First-principles data

CdMg2Se3 [P-3m1, No. 164] | RPBE | ΔE_f: -1.01 eV/atom
SiGe5Sb8 [Pm, No. 6] | DFT (r2SCAN) (remark: doubtful: it includes the strain energy of another functional's geometry) | ΔE_f: 0.33 eV/atom
Sr2AlMnO5F [Pmmm, No. 47] | DFT-PBE (remark: not the ground state; doubtful: it includes the strain energy of another functional's geometry) | ΔE_f: -2.68 eV/atom
In4SbAlN6 [P3m1] | PET-MAD-S 1.6 (machine-learned potential) | ΔE_f: -0.10 eV/atom